r2SCAN run on amorphous In-Zn-O with In:Zn = 1:5, Zn atom (bonded to 4 O; 3.19 Å from the defect) at an O vacancy (charge 0; the missing O was bonded to 4 Zn; nearest metals Zn at 1.5 Å, Zn at 1.8 Å, Zn at 2.0 Å, Zn at 2.4 Å and Zn at 3.2 Å) (remark: such values missed their lab check; a learned potential made the glass) finished: ⁶⁷Zn quadrupole coupling C_Q (eQV_zz/h) = 14.5 MHz, quadrupolar asymmetry = 0.33
HSE06 on r²SCAN geometries run on InGaZnO₄ (amorphous), Zn atom (bonded to 5 O; to 4 O without the defect; 3.90 Å from the defect) at interstitial H (charge -1; as a hydroxyl; nearest metals Zn at 2.4 Å, Zn at 2.6 Å, In at 2.8 Å, In at 2.8 Å and In at 2.9 Å) (remark: such values missed their lab check; a learned potential made the glass; it may ionize in a larger cell; metals trap two of the electrons, and in HSE06 such forms are almost never as stable as charge +1) finished: ⁶⁷Zn quadrupole coupling C_Q (eQV_zz/h) = -21.4 MHz
LAK on r²SCAN geometries run on amorphous oxide with a metal composition of In:Ga:Zn = 1:1:4, Zn atom (bonded to 5 O; 4.00 Å from the defect) at an O vacancy holding one H (charge -1; as H on metal; the missing O was bonded to 4 Zn; nearest metals Zn at 1.9 Å, Zn at 2.1 Å, Zn at 2.1 Å, Zn at 2.8 Å and Zn at 3.0 Å) (remark: such values missed their lab check; a learned potential made the glass; it may ionize in a larger cell; metals trap two of the electrons, and in HSE06 such forms are almost never as stable as charge +1) finished: ⁶⁷Zn quadrupole coupling C_Q (eQV_zz/h) = -19.8 MHz
r2SCAN run on amorphous In-Zn-O with In:Zn = 1:1, Zn atom (bonded to 4 O; 3.86 Å from the defect) at interstitial H (charge -1; as H on metal; nearest metals In at 1.8 Å, Zn at 2.3 Å, Zn at 2.6 Å, Zn at 2.7 Å and In at 3.2 Å) (remark: such values missed their lab check; a learned potential made the glass; usually not the lowest form at this charge) finished: ⁶⁷Zn quadrupole coupling C_Q (eQV_zz/h) = 38.8 MHz, quadrupolar asymmetry = 0.27
HSE06 on r²SCAN geometries run on amorphous oxide with a metal composition of In:Ga:Zn = 1:2:1, Zn atom (bonded to 3 O at 1.88 to 1.96 Å), defect-free, quenched sample 3 (remark: such values missed their lab check; a learned potential made the glass) finished: ⁶⁷Zn quadrupole coupling C_Q (eQV_zz/h) = 50.4 MHz
LAK on r²SCAN geometries run on amorphous oxide with a metal composition of In:Ga:Zn = 4:2:3, Zn atom (bonded to 4 O at 1.86 to 2.05 Å), defect-free, quenched sample 4 (remark: such values missed their lab check; a learned potential made the glass) finished: ⁶⁷Zn quadrupole coupling C_Q (eQV_zz/h) = -24.1 MHz
r2SCAN run on amorphous In-Ga-Zn oxide (In:Ga:Zn = 1:3:6), Zn atom (bonded to 3 O; to 4 O without the defect; 2.38 Å from the defect) at an O vacancy holding one H (charge +1; as H on metal; the missing O was bonded to 1 Ga and 3 Zn; nearest metals Ga at 1.7 Å, Zn at 2.1 Å, Zn at 2.4 Å, Zn at 2.8 Å and Zn at 3.3 Å) (remark: such values missed their lab check; a learned potential made the glass) finished: ⁶⁷Zn quadrupole coupling C_Q (eQV_zz/h) = 56.2 MHz, quadrupolar asymmetry = 0.27
r2SCAN run on amorphous oxide with a metal composition of In:Ga:Zn = 2:2:1, Zn atom (bonded to 5 O; to 6 O without the defect; 3.96 Å from the defect) at interstitial H (charge +1; as a hydroxyl; nearest metals In at 2.4 Å, In at 2.6 Å, Ga at 2.7 Å, In at 3.1 Å and In at 3.3 Å) (remark: such values missed their lab check; a learned potential made the glass; includes a lasting rearrangement of the glass; the sign means little, as η is near 1) finished: ⁶⁷Zn quadrupole coupling C_Q (eQV_zz/h) = 19.2 MHz, quadrupolar asymmetry = 0.96
HSE06 on r²SCAN geometries run on amorphous oxide with a metal composition of In:Ga:Zn = 1:1:2, Zn atom (bonded to 4 O at 1.85 to 2.06 Å), defect-free, quenched sample 2 (remark: such values missed their lab check; a learned potential made the glass; the sign means little, as η is near 1) finished: ⁶⁷Zn quadrupole coupling C_Q (eQV_zz/h) = -24.7 MHz
LAK on r²SCAN geometries run on amorphous oxide with a metal composition of In:Ga:Zn = 10:1:1, Zn atom (bonded to 4 O; 3.39 Å from the defect) at an O vacancy (charge 0; the missing O was bonded to 4 In; nearest metals In at 2.0 Å, In at 2.0 Å, In at 2.5 Å, In at 3.0 Å and Zn at 3.4 Å) (remark: such values missed their lab check; a learned potential made the glass; it may ionize in a larger cell; the sign means little, as η is near 1) finished: ⁶⁷Zn quadrupole coupling C_Q (eQV_zz/h) = 14.7 MHz
r2SCAN run on amorphous In-Ga-Zn oxide (In:Ga:Zn = 1:3:2), Zn atom (bonded to 4 O; 3.19 Å from the defect) at interstitial H (charge -1; as a hydroxyl; nearest metals Zn at 2.2 Å, Ga at 2.5 Å, Ga at 2.7 Å, In at 2.8 Å and Ga at 3.0 Å) (remark: such values missed their lab check; a learned potential made the glass; it may ionize in a larger cell; metals trap two of the electrons, and in HSE06 such forms are almost never as stable as charge +1; includes a lasting rearrangement of the glass) finished: ⁶⁷Zn quadrupole coupling C_Q (eQV_zz/h) = 26.8 MHz, quadrupolar asymmetry = 0.76
HSE06 on r²SCAN geometries run on amorphous Ga-Zn-O with Ga:Zn = 1:5, Zn atom (bonded to 5 O at 2.01 to 2.11 Å), defect-free, quenched sample 2 (remark: such values missed their lab check; a learned potential made the glass) finished: ⁶⁷Zn quadrupole coupling C_Q (eQV_zz/h) = 14.3 MHz
LAK on r²SCAN geometries run on amorphous In-Ga-Zn oxide (In:Ga:Zn = 5:1:3), Zn atom (bonded to 5 O at 1.91 to 2.24 Å), defect-free, quenched sample 2 (remark: such values missed their lab check; a learned potential made the glass) finished: ⁶⁷Zn quadrupole coupling C_Q (eQV_zz/h) = 20.8 MHz
r2SCAN run on amorphous oxide with a metal composition of In:Ga:Zn = 3:1:1, Zn atom (bonded to 4 O; 2.71 Å from the defect) at interstitial H (charge -1; as H on metal; nearest metals Ga at 1.7 Å, In at 1.8 Å, Zn at 2.7 Å, In at 3.2 Å and In at 3.3 Å) (remark: such values missed their lab check; a learned potential made the glass; usually not the lowest form at this charge; the sign means little, as η is near 1) finished: ⁶⁷Zn quadrupole coupling C_Q (eQV_zz/h) = 17.3 MHz, quadrupolar asymmetry = 0.93
HSE06 on r²SCAN geometries run on amorphous In-Ga-Zn oxide (In:Ga:Zn = 2:1:2), Zn atom (bonded to 4 O at 1.90 to 2.12 Å), defect-free, quenched sample 4 (remark: such values missed their lab check; a learned potential made the glass) finished: ⁶⁷Zn quadrupole coupling C_Q (eQV_zz/h) = 22.5 MHz
HSE06 on r²SCAN geometries run on amorphous oxide with a metal composition of In:Ga:Zn = 3:1:2, Zn atom (bonded to 4 O at 1.91 to 1.99 Å), defect-free, quenched sample 2 (remark: such values missed their lab check; a learned potential made the glass) finished: ⁶⁷Zn quadrupole coupling C_Q (eQV_zz/h) = -20.1 MHz
r2SCAN run on amorphous oxide with a metal composition of In:Ga:Zn = 2:1:3, Zn atom (bonded to 4 O; 2.31 Å from the defect) at interstitial H (charge -1; as H on metal; nearest metals Zn at 1.6 Å, Zn at 1.9 Å, Zn at 2.1 Å, Zn at 2.3 Å and Zn at 3.0 Å) (remark: such values missed their lab check; a learned potential made the glass; usually not the lowest form at this charge) finished: ⁶⁷Zn quadrupole coupling C_Q (eQV_zz/h) = -29.2 MHz, quadrupolar asymmetry = 0.35
r2SCAN run on amorphous In-Zn-O with In:Zn = 1:3, Zn atom (bonded to 4 O; 2.77 Å from the defect) at interstitial H (charge -1; as a hydroxyl; nearest metals Zn at 2.3 Å, Zn at 2.4 Å, In at 2.7 Å, Zn at 2.7 Å and Zn at 2.8 Å) (remark: such values missed their lab check; a learned potential made the glass; it may ionize in a larger cell; metals trap two of the electrons, and in HSE06 such forms are almost never as stable as charge +1) finished: ⁶⁷Zn quadrupole coupling C_Q (eQV_zz/h) = 26.9 MHz, quadrupolar asymmetry = 0.61
LAK on r²SCAN geometries run on amorphous Ga-Zn-O with Ga:Zn = 1:1, Zn atom (bonded to 4 O; 2.12 Å from the defect) at an O vacancy (charge +2; the missing O was bonded to 1 Ga and 2 Zn; nearest metals Ga at 1.8 Å, Zn at 2.1 Å, Zn at 2.2 Å, Ga at 3.2 Å and Zn at 3.5 Å) (remark: such values missed their lab check; a learned potential made the glass; the sign means little, as η is near 1) finished: ⁶⁷Zn quadrupole coupling C_Q (eQV_zz/h) = -19.4 MHz
r²SCAN with semicore states run on amorphous oxide with a metal composition of In:Ga:Zn = 3:2:1, Zn atom (bonded to 4 O at 1.91 to 2.12 Å), defect-free, quenched sample 1 (remark: such values missed their lab check; a learned potential made the glass) finished: ⁶⁷Zn quadrupole coupling C_Q (eQV_zz/h) = 17.5 MHz
r2SCAN run on amorphous Ga-Zn-O with Ga:Zn = 1:2, Zn atom (bonded to 4 O at 1.94 to 2.16 Å), defect-free, quenched sample 1 (remark: such values missed their lab check; a learned potential made the glass) finished: ⁶⁷Zn quadrupole coupling C_Q (eQV_zz/h) = -12.2 MHz, quadrupolar asymmetry = 0.43
LAK on r²SCAN geometries run on amorphous In-Zn oxide (In:Zn = 1:2), Zn atom (bonded to 4 O at 1.91 to 2.12 Å), defect-free, quenched sample 2 (remark: such values missed their lab check; a learned potential made the glass) finished: ⁶⁷Zn quadrupole coupling C_Q (eQV_zz/h) = 14.5 MHz
HSE06 on r²SCAN geometries run on amorphous oxide with a metal composition of In:Ga:Zn = 2:1:1, Zn atom (neighbours O at 1.94, 1.98 and 1.98 Å; H at 1.61 Å; nearest metal Zn at 2.82 Å; 1.61 Å from the defect) at interstitial H (charge -1; as H on metal; nearest metals Zn at 1.6 Å, Zn at 1.7 Å, In at 2.6 Å, Ga at 2.9 Å and Zn at 3.2 Å) (remark: such values missed their lab check; a learned potential made the glass; usually not the lowest form at this charge; includes a lasting rearrangement of the glass) finished: ⁶⁷Zn quadrupole coupling C_Q (eQV_zz/h) = 9.5 MHz, quadrupolar asymmetry = 0.81
HSE06 on r²SCAN geometries run on amorphous oxide with a metal composition of In:Ga:Zn = 5:1:6, Zn atom (bonded to 3 O; to 4 O without the defect; 2.97 Å from the defect) at an O vacancy (charge +2; the missing O was bonded to 1 In, 1 Ga and 2 Zn; nearest metals In at 2.2 Å, Zn at 2.6 Å, Zn at 2.8 Å, Ga at 2.9 Å and Zn at 3.0 Å) (remark: such values missed their lab check; a learned potential made the glass; the structure isn't a minimum in HSE06) finished: ⁶⁷Zn quadrupole coupling C_Q (eQV_zz/h) = 56.4 MHz